Computed values

vdW-DF-cx predicts that the (010) surface of Ba3Al2Si2 [Immm] (12.8 Å film) (remark: doubtful: it includes the strain energy of another functional's geometry) has a surface energy of 1.05 J/m².
r²SCAN+D3(BJ) predicts that an atomically thin sheet of ordered MoSe1.75S0.25 [R3m] (1 layer) has a ΔHf of -0.70 eV per atom.
PET-OMat-S (machine-learned potential) predicts that IrLaP [I41md] has a volume per atom of 20.9 Å³ per atom.
r2SCAN meta-GGA gives the (001) face of AlBMo MAB phase (6.2 Å film) an electron work function of 4.44 eV.
DFT (PBEsol) gives Ge4NbO16Ti2Zr [I222] a ΔHf of -2.33 eV per atom.
DFT (PBEsol) predicts that AlInB6N8 [Cm] has an average nearest-neighbor distance around Al (CN = 4) of 1.917 Å and an average nearest-neighbor distance around In (CN = 4) of 2.063 Å.
DFT (PBE) gives AlCo2Fe [P4/mmm] (remark: doubtful) a mean density of states in a window of roughly ±0.2 eV centred on EF of 0.286 states/eV per atom and a spin polarization near the Fermi level of 40.20 %.
DFT (PBE) predicts that the (11-20) surface of TlSbPBr [R3m] (7.9 Å film) has a CBM depth below vacuum of 3.12 eV.